Crystal, Space group, Functional, Remark, Result
LiNi₇, Fm3̄m, r2SCAN, without LO-TO splitting, top zone-centre optical mode 483 1/cm
ZnInAsSe, R3m, RPA@r²SCAN, -, ΔHf -0.56 eV atom⁻¹